Calculated properties

Compound & Space group & Theory & Result \\
\hline
Au6Zn & R-3m & r2SCAN meta-GGA & EFG V$_{zz}$ (Zn) -0.46 ×10²¹ V/m²; η$_{Q}$(Zn) 0.00; Zn NQCC (absolute value) 1.35 MHz; frequency of the uppermost Zn NQR line 0.406 MHz \\
BaIn$_{2}$HfF$_{8}$ & P2/m & r2SCAN meta-GGA & EFG V$_{zz}$ (Ba) 6.78 ×10²¹ V/m²; η$_{Q}$(Ba) 0.66; Ba NQCC (absolute value) 38.7 MHz; frequency of the uppermost Ba NQR line 20.7 MHz; EFG V$_{zz}$ (In) 6.46 ×10²¹ V/m²; η$_{Q}$(In) 0.23 \\
La$_{8}$As$_{3}$P$_{3}$N & R$\bar{3}$m & r²SCAN+rVV10 & EFG V$_{zz}$ (As) 2.14 ×10²¹ V/m²; η$_{Q}$(As) 0.25; As NQCC (absolute value) 16.1 MHz; frequency of the uppermost As NQR line 8.13 MHz; EFG V$_{zz}$ (P) 0.65 ×10²¹ V/m²; η$_{Q}$(P) 0.21 \\
Sc$_{2}$Ir$_{2}$Ga$_{3}$Ge & Cm & r2SCAN meta-GGA & EFG V$_{zz}$ (Ge) 5.32 ×10²¹ V/m²; η$_{Q}$(Ge) 0.60; Ge NQCC (absolute value) 25.2 MHz; frequency of the uppermost Ge NQR line 4.08 MHz \\
FeAl$_{2}$TeO$_{8}$ & Cmmm & r²SCAN+U & EFG V$_{zz}$ (Te) 4.96 ×10²¹ V/m²; η$_{Q}$(Te) 0.07 \\
Ba$_{2}$Zn$_{3}$Al$_{4}$Ge & P$\bar{4}$m2 & r2SCAN meta-GGA & EFG V$_{zz}$ (Ba) -4.24 ×10²¹ V/m²; η$_{Q}$(Ba) 0.44; Ba NQCC (absolute value) 24.2 MHz; frequency of the uppermost Ba NQR line 12.5 MHz; EFG V$_{zz}$ (Ge) -8.23 ×10²¹ V/m²; η$_{Q}$(Ge) 0.00 \\
ZnP$_{4}$O$_{11}$ & P2$_{1}$/c & r2SCAN meta-GGA & EFG V$_{zz}$ (Zn) -2.37 ×10²¹ V/m²; η$_{Q}$(Zn) 0.68; Zn NQCC (absolute value) 6.98 MHz; frequency of the uppermost Zn NQR line 1.95 MHz \\
C$_{12}$H$_{12}$N$_{10}$NiO$_{4}$S$_{2}$ & P$\bar{1}$ & r²SCAN+rVV10 & EFG V$_{zz}$ (Ni) -2.82 ×10²¹ V/m²; η$_{Q}$(Ni) 0.67; Ni NQCC (absolute value) 11.1 MHz; frequency of the uppermost Ni NQR line 5.93 MHz; EFG V$_{zz}$ (S) 21.4 ×10²¹ V/m²; η$_{Q}$(S) 0.05 \\